Calculated properties

| formula | space group | case | theory | result |
|---|---|---|---|---|
| alpha-Al2O3 | R-3c | Ca on Al's site next to Mg on Al's site | DFT (r2SCAN) | lowest energy found relative to the nearest-neighbour configuration for defects 3.85 Å apart in charge state -2 -0.25 eV |
| 4H-SiC | - | O$_\text{C}$–As$_\text{Si}$ center | DFT (r2SCAN) | lowest energy found relative to the nearest-neighbour configuration for defects 3.61 Å apart in charge state +3 -0.81 eV |